First-principles data

Formula & Space group & Functional & Average electron effective mass [m₀] \\
\hline
monoclinic rubidium sodium bismuth bromide (Rb2NaBiBr6) & P2_1/c & r²SCAN+rVV10 & 0.84 \\
orthorhombic barium cerium cadmium sulfide (Ba2CeCdS5) & Cmc2_1 & r²SCAN+rVV10 & 42.00 \\
orthorhombic YI2F & Immm & r²SCAN+rVV10 & 0.69 \\
rhombohedral sodium yttrium titanium sulfide (Na4Y3TiS8) & R-3m & DFT (r2SCAN) & 3.10 \\
monoclinic C14H14N4O7 & P2_1 & r²SCAN+rVV10 & 4.50 \\
TlLuGeS3 & P21/m & r²SCAN+rVV10 & 0.50 \\
monoclinic Cs5Br2Cl3 & C2/m & r²SCAN+rVV10 & 0.43 \\
monoclinic WNiDyNaO6 & P2_1 & r²SCAN+U & 11.00 \\